DFT results

gaseous InMe2(iPr), name: isopropyldimethylindium
functional: CCSD(T)//ωB97X-D3(BJ)
remark: not checked against measurements
vertical ionization energy: 8.34 eV
adiabatic ionization energy: 7.34 eV
adiabatic electron affinity: 0.38 eV
anion vertical detachment energy: 1.05 eV

unmodified tungsten (110), ordered monolayer of the phosphonic acid C4H11O3P (R-PO(OH)2 → RPO3H* + ½ H2, R = butyl), 3.54 molecules per nm², 1 per cell
functional: r²SCAN+rVV10 on rev-vdW-DF2 geometries
remark: this kind of calculation missed its lab check; such changes were mostly too negative
change in work function on coating: -2.38 eV

hexagonal WC, r2SCAN structure
functional: r²SCAN+SOC
ballistic conductance per area (across the (0001) plane): 0.204 ×10¹⁵ S/m²
ballistic conductance per area (across the (10-10) plane): 0.237 ×10¹⁵ S/m²
ballistic conductance per area (across the (11-20) plane): 0.237 ×10¹⁵ S/m²
ballistic conductance per area (across the (10-11) plane): 0.242 ×10¹⁵ S/m²

MgO (Fm-3m), vacancy of Mg, charge +2, spin 2, about D4h symmetry, nucleus: O with 6 Mg at 2.06 to 2.14 Å, 2.95 Å from the atom with the most spin, mean of 8 alike
functional: HSE06
remark: HSE06, which gave the structure, may spread the hole too far
principal ¹⁷O hyperfine value (smallest in size): 0.86 MHz
principal ¹⁷O hyperfine value (middle in size): 0.89 MHz
principal ¹⁷O hyperfine value (largest in size): -2.93 MHz
core-polarization part of the isotropic ¹⁷O hyperfine coupling: 1.00 MHz

AlN, Br at the N position, charge +2
functional: PBEsol
distance from Br to Al (the 3 nearest Al): 2.34 Å
stretching force constant between Br and Al (the 3 nearest Al): 7.2 eV/Å²
distance from Br to Al (the 4th nearest Al): 2.49 Å
stretching force constant between Br and Al (the 4th nearest Al): 3.2 eV/Å²

4H-SiC(0001) with bilayer-height steps and H termination away from the reaction site, reaction SiF4(g) → SiF3* + F* (dissociative adsorption) at two neighbouring atoms of a step's edge (bare C and bare C), 2.62 nm² cell
functional: rev-vdW-DF2//r²SCAN+rVV10
remark: r2SCAN+rVV10 missed its lab check on barriers; a barrierless path may exist; a spin crossing wasn't calculated
activation barrier (from the adsorbed state): 1.12 eV
transition-state energy (relative to the separated reactants): 0.93 eV
reverse barrier: 1.93 eV
overall barrier (largest rise from any state to a later one): 1.12 eV

Ru (P6$_3$/mmc), Ni diffusion via vacancies, on Ru's site, paired with a vacancy of Ru
functional: r²SCAN
Bader charge of Ni (at the transition state): -0.02 e
magnetic moment of Ni (at the transition state): 0.2 μB
relaxation volume (at the transition state): -4.4 Å³
shortest Ni-Ru distance (at the transition state): 2.43 Å

La$_3$Os (Pnma), r2SCAN structure, axes c < a < b
functional: r²SCAN + Boltzmann transport with a constant relaxation time
remark: this method missed its lab check on Hall coefficients for a constant mean free path
ordinary weak-field Hall coefficient at 295 K (negative if electron-like) (field along a): -1.91 ×10⁻¹⁰ m³/C
ordinary weak-field Hall coefficient at 295 K (negative if electron-like) (field along b): -2.41 ×10⁻¹⁰ m³/C
ordinary weak-field Hall coefficient at 295 K (negative if electron-like) (field along c): -22.6 ×10⁻¹⁰ m³/C
ordinary weak-field Hall coefficient at 295 K (negative if electron-like) (averaged over directions): -8.98 ×10⁻¹⁰ m³/C

Cu (Fm-3m), interstitial C
functional: RPBE + defect scattering theory
residual resistivity in the dilute limit: 8.38 μΩ cm per at.%

gas-phase dissociative electron attachment e⁻ + AlMe2(OSiMe3) → AlMe(OSiMe3)⁻ + CH3
functional: ωB97M-V//ωB97X-D3(BJ)
remark: not checked against measurements
thermochemical threshold energy at 0 K: 2.42 eV

InGaZnO$_4$ (P2/m), Br diffusing interstitially, with its cations ordered, path: the lowest for long-range travel along one line, charge +1
functional: PBEsol
remark: a rival form or path lies close; not checked against measurements
migration volume (positive if pressure raises the barrier): -2.7 Å³
slope of the migration barrier with tensile biaxial strain in the (001) plane: 185 meV/%
slope of the migration barrier with tensile strain under uniaxial stress along [100]: 162 meV/%

vacancy-compensated Sc-doped Pca2₁ Hf$_{0.5}$Zr$_{0.5}$O$_2$, Sc on 6.25% of cation sites and vacancies on 1.56% of O sites, (111) film at -3% biaxial strain, one quasi-random Hf15Zr15Sc2O63 cell, lowest unconstrained path found for polarization reversal in 32 formula units
functional: HSE06 on r²SCAN+rVV10 geometries
theoretical band gap (at the transition state): 5.4 eV

Mo(110) with a terrace Cl coverage of 5.4 nm⁻², etch step *MoCl2 + *Cl → MoCl3(g) (the Mo is an adatom, and takes Cl from the terrace), 1.12 nm² cell
functional: r²SCAN+rVV10
remark: not checked against measurements
reaction energy (to the adsorbed product in its lowest form found): 0.42 eV

layer of CO adsorbates on the mixed Sc–Si termination of ScSi(010) (axis convention c < a < b), 1.16 nm² cell
functional: RPBE//rev-vdW-DF2
remark: not checked against measurements; the surface itself rearranges; at best metastable in rev-vdW-DF2; the program warned about an electronic state; may be far too high, as forms that rebuild the surface were set aside
mean adsorption energy per adsorbate (negative if bound) (14.6 per nm²): -0.22 eV

gas-phase reaction La(OEt)3 + NH3 → La(NH2)(OEt)2 + EtOH
functional: ωB97M-V//PBE0-D3(BJ)
remark: not checked against measurements; the saddle lies below the separated products; the reactants first form a complex; the barrier from the reactants' complex may be much higher
activation enthalpy at 298 K (one step, from separated reactants): -5.3 kJ/mol
Gibbs energy of activation at 298 K and 1 bar (one step, from separated reactants): 42 kJ/mol
Gibbs energy of activation at 500 K and 1 bar (one step, from separated reactants): 75 kJ/mol
Gibbs energy of activation at 700 K and 1 bar (one step, from separated reactants): 108 kJ/mol

gaseous RhF(OH), name: fluoro(hydroxo)rhodium
functional: ωB97M-V//ωB97X-D3(BJ)
remark: not checked against measurements
vertical ionization energy: 10.15 eV
adiabatic ionization energy: 9.92 eV
vertical electron affinity: 2.00 eV
adiabatic electron affinity: 2.20 eV
anion vertical detachment energy: 2.39 eV

the gas-phase reaction PbBr → Pb + Br
functional: a collision-limit estimate on ωB97M-V//PBE0-D3(BJ)
remark: not checked against measurements; spin-orbit coupling is treated only roughly
log10 of an upper bound on the high-pressure rate constant in s⁻¹ (200 °C): -14.2
log10 of an upper bound on the high-pressure rate constant in s⁻¹ (300 °C): -9.3
log10 of an upper bound on the high-pressure rate constant in s⁻¹ (400 °C): -5.9

amorphous Al2O3 with 7.2 OH per nm², reaction [C2H5S]* + Mo(CO)6 → [C2H5S]Mo(CO)5* + CO at a full inhibitor layer of ethanethiol (bound by EtSH + OH* → C2H5S* + H2O; 4.5 per nm²), 1.11 nm² cell
functional: r²SCAN+rVV10
remark: not checked against measurements; one patch of a glass that a learned potential made; the slab has a lower form
transition-state energy (relative to the separated reactants): 0.73 eV
activation barrier (from the adsorbed state): 1.21 eV
reaction energy (from the separated reactants to the adsorbed products): 0.27 eV
reaction energy (from the separated reactants to the separated products): 0.28 eV

amorphous In-Ga-Zn-O (In:Ga:Zn = 10:1:1), In atom (bonded to 6 O; 3.09 Å from the defect) at interstitial H (charge -1; as H on metal; nearest metals In at 1.8 Å, In at 2.7 Å, In at 2.7 Å, In at 3.1 Å and In at 3.1 Å)
functional: LAK on r²SCAN geometries
remark: such values missed their lab check, which had only other elements; a learned potential made the glass; usually not the lowest form at this charge
quadrupole coupling C_Q of ¹¹⁵In: -222 MHz

cubic SrTiO$_3$, Y at the Ti position
functional: HSE06
remark: not checked against measurements
emission width at 300 K (electron capture at charge 0): 0.74 eV

Al(CH3)Cl adsorbed on Al/Ni-terminated NiAl(110)
functional: rev-vdW-DF2
remark: this method missed its lab check
formation energy (against Al(s), CH4(g), HCl(g) and H2(g)): -1.75 eV

ZrB2 (P6/mmm), AlB2-type structure, in shear on (10-11) along [-12-10], other stresses relaxed
functional: PBEsol
remark: not checked against measurements
engineering shear strain at the peak stress: 26.5 %

pre-reaction complex of the gas-phase oxidative addition Mo(CO)5 + HCl → MoHCl(CO)5, singlet spin state
functional: r²SCAN-D4//ωB97X-D3(BJ)
remark: not checked against measurements
enthalpy at 298 K relative to the separated reactants: -54.3 kJ/mol

gaseous ZrCpF, name: (cyclopentadienyl)fluorozirconium
functional: ωB97M-V//ωB97X-D3(BJ)
change in the cation's energy on relaxing from the neutral's geometry: -0.07 eV

reaction (Cp)* → CHCHCHCHCH* on Rh(111) precovered with 3.0 I per nm², 1.01 nm² cell
functional: harmonic transition-state theory on optB88-vdW//rev-vdW-DF2
remark: the same calculation in rev-vdW-DF2 missed its lab check on clean surfaces' barriers
log10 of the forward rate constant in s⁻¹ (200 °C): -0.4
log10 of the forward rate constant in s⁻¹ (300 °C): 2.0
log10 of the forward rate constant in s⁻¹ (400 °C): 3.7
log10 of the backward rate constant in s⁻¹ (300 °C): 6.7

gaseous Ni(dmap)2, name: bis(1-dimethylamino-2-propoxo)nickel
functional: ωB97M-V without VV10//ωB97X-D3(BJ)
dipole moment: 0.50 D

N on O's site in amorphous In-Ga-Zn oxide (In:Ga:Zn = 2:3:1), at an O site originally bonded to Ga at 1.85 Å, Ga at 2.02 Å, In at 2.09 Å
functional: DD-PBE0
remark: a learned potential made the glass; not checked against measurements, and a related check on crystals missed; a single hole may be bound too weakly; one site in one model; includes a lasting rearrangement of the glass
transition level below conduction band (0/-1): 1.15 eV
transition level above valence band (0/-1): 2.54 eV

β-Si$_3$N$_4$(0001) with 6.0 NH$_2$/nm² and 6.0 NH/nm², band of the N-H stretch of hydrogen-bonded NH2 bonded to Si (one mode per cell) at the reacting site after the step N-H* + Hf(NEtMe)4 → N-Hf(NEtMe)3* + HNEtMe, 1.5 nm² cell
functional: PBEsol
remark: not checked against measurements; the product may have lower forms; rough, from few k-points
infrared intensity (per cell, summed over both in-plane directions): 76 km/mol

reaction Ru(dmbd)(CO)* → Ru(CO)* + dmbd* on Ru/Si-terminated CsCl-type RuSi(110), dmbd: 2,3-dimethylbutadiene
functional: RPBE//rev-vdW-DF2
activation barrier from the adsorbed reactant: 2.02 eV

Ge (Fd-3m), interstitial Cu at the 30° Shockley partial, Burgers vector 1/6⟨112⟩, line along ⟨110⟩, glide plane (111), core structure: glide set, with its core atoms paired along the line, one defect per 16.1 Å of line
functional: HSE06 on r²SCAN geometries
remark: the same calculation in r2SCAN missed its lab check in Si; an electronic state is unsure
binding energy to the dislocation (positive if they attract, Fermi level 0.11 eV above the valence band): 0.40 eV
binding energy to the dislocation (positive if they attract, Fermi level 0.61 eV above the valence band): 0.99 eV

CH$_2$CH* dissociation into CH$_2$* and CH* on the Al/Co-terminated CoAl(110) surface
functional: rev-vdW-DF2
C-C distance in the transition state (breaking bond): 2.08 Å
magnitude of the transition state's imaginary frequency (rigid slab): 319 cm-1
net Bader charge on the adsorbate in the transition state: -1.44 e
zero-point correction to the forward barrier: -0.09 eV

free pair of neutral manganese and rubidium atoms, lowest electronic state found, relative to the separate atoms
functional: scalar-relativistic LDA
remark: not checked against measurements
interaction energy (2 Å apart): 1.694 eV
interaction energy (2.2 Å apart): 0.742 eV
interaction energy (2.4 Å apart): 0.203 eV
interaction energy (2.6 Å apart): -0.121 eV
interaction energy (2.8 Å apart): -0.295 eV
interaction energy (3 Å apart): -0.461 eV